{"compound": "Hf2 O7 Pb3", "space_group": "No. 139", "method": "WC", "CBM effective mass [m₀]": 0.38}
{"compound": "Li6CSe", "space_group": "P-6m2", "method": "PET-OMat-S (machine-learned potential)", "lowest zone-centre optic mode frequency (negative when imaginary) [cm⁻¹]": 105.6}